First-principles data

With DFT-HSE06, we obtain for a neutral Si-site vacancy (V_Si) in a sheet of Ti2SiAsTe2 (24-atom supercell) a work function of 4.62 eV.
Calculations on HfPtNiIn(110) (No. 216) (slab thickness = 9.0 Å) with DFT-HSE06 yield a work function of 4.19 eV.
Calculations on Sb substituting for Se (Sb_Se) (site 1 of 2) in a sheet of Zr3S2Se4 (1/12 substitution) with r²SCAN+D3(BJ)-ATM (remark: doubtful) yield a work function of 5.77 eV.
With DFT-r2SCAN, we obtain for Y2GaSi2(100) (No. 71) (slab thickness = 6.0 Å) a work function of 3.48 eV.
With HISS, we obtain for EuIrSn2(001) (No. 63) (slab thickness = 7.5 Å) a work function of 4.08 eV.
With DFT-r2SCAN, we obtain for PdAuAgCu(110) (No. 99) (slab thickness = 8.1 Å) a work function of 4.70 eV.
Calculations on a (111)-oriented film of Ti3Ga (≈9-Å-thick layer) with optB86b-vdW+SOC yield a work function of 4.45 eV.
Calculations on CoPdNi2(100) (No. 119) (slab thickness = 8.9 Å) with HISS yield a work function of 4.32 eV.
Calculations on Co3Pt4Ni(100) (No. 139) (slab thickness = 5.7 Å) with HISS yield a work function of 4.88 eV.
With rMS-RPBEl, we obtain for the (110) surface of VWGeSi3 (P4mm) (11.3 Å film) a work function of 4.05 eV.
With MS0, we obtain for a (001)-oriented film of Ti2Rh3 (roughly 8 Å in thickness, outermost Rh sites occupied by Co) (remark: doubtful) a work function of 4.44 eV.
Calculations on La2Ir2Cu(100) (No. 71) (slab thickness = 8.6 Å) with DFT-HSE06 yield a work function of 2.86 eV.